{"compound": "MoSi₂–AlP (110) interface", "method": "r2SCAN with HSE06 band edges", "remark": "this method failed a lab check: a barrier's change between two contacts on one III–V crystal; this method failed a lab check: a barrier's change between two nitrides or other such compounds on Si or Ge", "n-type Schottky barrier height [eV]": 0.744, "p-type Schottky barrier height [eV]": 1.51}